Simulation summary

When unstrained KTaO3 (perovskite type, Pm-3m) is measured, the density is 7.013 g/cm³ (X-ray cell volume). Calculations on cubic potassium tantalate ((001)-plane biaxial strain: -3.6%) with DFT (r2SCAN) yield a density of 7.401 g/cm³, a mean distance to the nearest neighbour of 2.106 Å, a shortest distance from Ta to its first shell of neighbours of 1.926 Å, a longest distance from Ta to its first shell of neighbours of 2.026 Å and a strain normal to the (001) plane of 1.423 %.
With DFT (PBEsol), we obtain for Ga2SbP [P-4m2] a density of 5.041 g/cm³, a mean distance to the nearest neighbour of 2.459 Å, a mean distance from Sb to its 4 nearest neighbours of 2.593 Å and a mean distance from P to its 4 nearest neighbours of 2.414 Å.
Calculations on tetragonal sodium copper oxide (Na2CuO2) [#139] with DFT (PBEsol) yield a density of 3.386 g/cm³, a mean distance to the nearest neighbour of 1.986 Å, a lattice constant a of 3.366 Å, a lattice constant c of 12.25 Å and a mean distance from the Cu site to its 2 nearest neighbours of 1.733 Å.
In experiments on AuAl2 (Fm-3m), the density is 7.5 g/cm³ (C1) and a = 5.997 Å (cF12). Calculations on purple plague (AuAl2) [#225] with DFT (PBEsol) yield a density of 7.715 g/cm³, a mean distance to the nearest neighbour of 2.598 Å, a lattice constant a of 6.000 Å and a mean distance from the Al site to its 4 nearest neighbours of 2.598 Å.
In the lab, ScH2 (Fm-3m) shows a density of 2.851 g/cm³ (CaF2 type, 298 K) and a = 4.783 Å (cubic). Calculations on fluorite-type ScH2 [Fm-3m] with DFT (PBEsol) yield a density of 2.956 g/cm³, a mean distance to the nearest neighbour of 2.046 Å, a lattice constant a of 4.726 Å and a mean distance from the Sc site to its 8 nearest neighbours of 2.046 Å.
With DFT (PBEsol), we obtain for rhombohedral sodium arsenide (NaAs3) [#166] a density of 3.112 g/cm³, a mean distance to the nearest neighbour of 2.447 Å, a lattice constant a of 5.147 Å, a lattice constant c of 17.29 Å and a mean distance from the As site to its first shell of neighbours of 2.250 Å.
Calculations on hexagonal titanium niobium nitride (TiNb2N3) [#187] with DFT (PBEsol) yield a density of 7.421 g/cm³, a mean distance to the nearest neighbour of 2.179 Å, a lattice constant a of 2.917 Å, a lattice constant c of 8.375 Å and a mean distance from the Nb site to its 6 nearest neighbours of 2.199 Å.
With DFT (r2SCAN), we obtain for hexagonal C2 Mo1 Si1 [#186] a density of 5.288 g/cm³, a mean distance to the nearest neighbour of 1.929 Å, a lattice constant a of 3.106 Å, a lattice constant c of 11.13 Å and a mean distance from the Mo site to its 4 nearest neighbours of 2.047 Å.